Calculated properties

When BiZr2Sc (Cmcm) is calculated with SG4 (remark: doubtful: it includes the strain energy of another functional's geometry), the ΔHf is -0.44 eV atom⁻¹.
When Ba3STeSe (P2/m) is calculated with PBEsol+D3(BJ), the ΔHf is -2.15 eV atom⁻¹.